Formula & Symmetry & Case & Method & Energy relative to the unstrained cell [meV/atom] & Mean in-plane stress, positive in tension [GPa] \\
\hline
HfZrPtS6 & P3m1, trigonal & +1.5% isotropic strain within the (0001) plane & LDA & 5.275 & 2.835 \\